Simulation summary

## Na4MgGe2Se6 [C2]
r²SCAN shifted to the HSE06 gap results
n(589 nm) at 31° from the a axis: 2.40
589 nm refractive index for polarization 14° off the c-axis: 2.46
refractive index n_b at 589 nm: 2.53